tetragonal GaSb (space group P4_2/mnm, no. 136) by r2SCAN+rVV10 => gallium electric field gradient (Vzz) 2.22 ×10²¹ V/m², asymmetry parameter η of the Ga EFG tensor 0.06, magnitude of e²qQ/h at the Ga site 9.16 MHz, highest pure quadrupole resonance frequency of gallium 4.58 MHz, antimony electric field gradient (Vzz) 1.49 ×10²¹ V/m², asymmetry parameter η of the Sb EFG tensor 0.05
orthorhombic CoSbTe3 (space group Pnma, no. 62) by r2SCAN+rVV10 => cobalt electric field gradient (Vzz) -2.02 ×10²¹ V/m², asymmetry parameter η of the Co EFG tensor 0.60, magnitude of e²qQ/h at the Co site 20.5 MHz, highest pure quadrupole resonance frequency of cobalt 4.23 MHz, antimony electric field gradient (Vzz) -14.9 ×10²¹ V/m², asymmetry parameter η of the Sb EFG tensor 0.42
orthorhombic AgBa2Se5Zr (space group Cmc2_1, no. 36) by r2SCAN+rVV10 => silver electric field gradient (Vzz) -4.91 ×10²¹ V/m², asymmetry parameter η of the Ag EFG tensor 0.30, zirconium electric field gradient (Vzz) -4.77 ×10²¹ V/m², asymmetry parameter η of the Zr EFG tensor 0.41, magnitude of e²qQ/h at the Zr site 20.3 MHz, highest pure quadrupole resonance frequency of zirconium 5.91 MHz
monoclinic BS2Se3Y6 (space group C2/m, no. 12) by DFT-r2SCAN => boron electric field gradient (Vzz) -0.04 ×10²¹ V/m², asymmetry parameter η of the B EFG tensor 0.39, magnitude of e²qQ/h at the B site 0.041 MHz, highest pure quadrupole resonance frequency of boron 0.021 MHz, sulfur electric field gradient (Vzz) -0.29 ×10²¹ V/m², asymmetry parameter η of the S EFG tensor 0.12
triclinic AgF12Rh2 (space group P-1, no. 2) by r2SCAN+rVV10 => silver electric field gradient (Vzz) -11.9 ×10²¹ V/m², asymmetry parameter η of the Ag EFG tensor 0.24, rhodium electric field gradient (Vzz) 15.6 ×10²¹ V/m², asymmetry parameter η of the Rh EFG tensor 0.13
YAg3S3 (space group R-3) by DFT-r2SCAN => silver electric field gradient (Vzz) -6.99 ×10²¹ V/m², asymmetry parameter η of the Ag EFG tensor 0.63, yttrium electric field gradient (Vzz) 0.132 ×10²¹ V/m², asymmetry parameter η of the Y EFG tensor 0.00, sulfur electric field gradient (Vzz) 6.03 ×10²¹ V/m², asymmetry parameter η of the S EFG tensor 0.26
hexagonal Nb3S6W (space group P6_322, no. 182) by DFT-r2SCAN => tungsten electric field gradient (Vzz) 12.5 ×10²¹ V/m², asymmetry parameter η of the W EFG tensor 0.20, sulfur electric field gradient (Vzz) 2.26 ×10²¹ V/m², asymmetry parameter η of the S EFG tensor 0.53, magnitude of e²qQ/h at the S site 3.79 MHz, highest pure quadrupole resonance frequency of sulfur 1.98 MHz
tetragonal Cl2CrF4Rb2 (space group I4/mmm, no. 139) by r2SCAN+U => fluorine electric field gradient (Vzz) 8.46 ×10²¹ V/m², asymmetry parameter η of the F EFG tensor 0.72
tetragonal CaLa3Zn4 (space group P4/mmm, no. 123) by DFT-r2SCAN => calcium electric field gradient (Vzz) 0.46 ×10²¹ V/m², asymmetry parameter η of the Ca EFG tensor 0.00, magnitude of e²qQ/h at the Ca site 0.454 MHz, highest pure quadrupole resonance frequency of calcium 0.097 MHz, zinc electric field gradient (Vzz) -0.25 ×10²¹ V/m², asymmetry parameter η of the Zn EFG tensor 0.16
Ta4CoC2 (space group Cmcm) by DFT-r2SCAN => cobalt electric field gradient (Vzz) 4.19 ×10²¹ V/m², asymmetry parameter η of the Co EFG tensor 0.74, magnitude of e²qQ/h at the Co site 42.6 MHz, highest pure quadrupole resonance frequency of cobalt 8.59 MHz, carbon electric field gradient (Vzz) -0.47 ×10²¹ V/m², asymmetry parameter η of the C EFG tensor 0.09
tetragonal InSc4 (space group I4/m, no. 87) by DFT-r2SCAN => scandium electric field gradient (Vzz) -0.95 ×10²¹ V/m², asymmetry parameter η of the Sc EFG tensor 0.03, magnitude of e²qQ/h at the Sc site 5.05 MHz, highest pure quadrupole resonance frequency of scandium 1.08 MHz, indium electric field gradient (Vzz) -4.60 ×10²¹ V/m², asymmetry parameter η of the In EFG tensor 0.00
V2FeB2 (space group Immm) by DFT-r2SCAN => vanadium electric field gradient (Vzz) 1.34 ×10²¹ V/m², asymmetry parameter η of the V EFG tensor 0.43, magnitude of e²qQ/h at the V site 1.68 MHz, highest pure quadrupole resonance frequency of vanadium 0.354 MHz, iron electric field gradient (Vzz) 2.54 ×10²¹ V/m², asymmetry parameter η of the Fe EFG tensor 0.46